Computed values

compound; symmetry; functional; remark; magnetic moment [μB per atom]
MgSc2O4; Fd-3m; r²SCAN; -; 0.00
Ta2NbSe2; I4/mmm; vdW-DF3-opt2; -; 0.00
Al1 Rb1 Si1; P63/mmc, #194; r2SCAN+rVV10; -; 0.00
Ge1 Li1 Sb1 Te3; P31, #144; r2SCAN+rVV10; -; 0.00
NbTcO6; P1; vdW-DF-cx; -; 0.00
Cd1 Hf2 N3; R-3m, #166; r2SCAN+rVV10; -; 0.00
Ir1 Sb1 Se1; Pmn21, #31; r2SCAN+rVV10; -; 0.00
ordered In0.5Ga0.5Br; Pmma, #51; optB86b-vdW; -; 0.00
Rb2LiCoF6; Fm-3m; r2SCAN+U; -; 0.00
Pr2Ni5B4; C2/m; r²SCAN; 4f moments left out; 0.00
Sn1 Tl2; Cmcm, #63; r²SCAN; -; 0.00
Be1 Cl4 Mg1; I-4, #82; r2SCAN+rVV10; -; 0.00
S1 Se1 Ta1; R3m, #160; PBE; -; 0.00
In1 P1 Pb3 Se3; R3m, #160; rev-vdW-DF2; -; 0.00
Ca1 Mg2 Sb2; P-3m1, #164; rev-vdW-DF2; -; 0.00
Ba2 Hg1 O6 Sb1; R-3, #148; r²SCAN; -; 0.00
LaThH8; P4/mmm; PBE; -; 0.00
Ag3 Al1; Fm-3m, #225; r²SCAN; -; 0.00
lithium beryllium silicate (Li2BeSiO4); I-42m, #121; r²SCAN; -; 0.00
Li3MoF5; Cm; r2SCAN+U; -; 0.00
Al2 Sc1 Tc1; Fm-3m, #225; r²SCAN; -; 0.00
C1 La5 Pb3; P63/mcm, #193; PBEsol; -; 0.00
Cl6 Kr2 Na1 Pa1; Fm-3m, #225; r²SCAN; -; 0.00
Br2 H4 In1 N1; F-43m, #216; r2SCAN+rVV10; -; 0.00
Br1 In1 Pb2 Se2; P3m1, #156; r2SCAN+rVV10; -; 0.00
As1 Cu1 Mg1; F-43m, #216; r²SCAN; -; 0.00
Cl1 I1 Pt1 Te1; P21/m, #11; optB86b-vdW; -; 0.00
P14 Sr3; P21/c, #14; r2SCAN+rVV10; -; 0.00
H1 Nb3 Sn1; Ama2, #40; r²SCAN; -; 0.00
HfZr2CdB4; P-6m2; r²SCAN; -; 0.00
Cu3 Ga3 S2 Se4; C2, #5; HSE06; -; 0.00
B3 Be1 K1 N4; Pmc21, #26; r²SCAN; -; 0.00